Computed values

With RPBE, we obtain for aluminum at the Σ13 (510)[001] symmetric tilt boundary of body-centered cubic Mo (area per solute atom of 0.76 nm²) (remark: only its sign in r2SCAN was checked against measurements) a Rice-Wang change in work of separation per solute atom, solute left in its as-cleaved position (negative if embrittling) of -0.82 eV.
Calculations on interstitial O at the Σ11 (113)[1-10] symmetric tilt grain boundary in fluorite CoSi2 (area per solute atom of 0.94 nm²) with PBEsol (remark: not checked against measurements; the fracture surfaces are metastable) yield a Rice-Wang embrittlement energy per solute atom, signed negative for embrittlers and positive for cohesion enhancers, solute at its lowest-energy site on either fracture surface of -1.80 eV.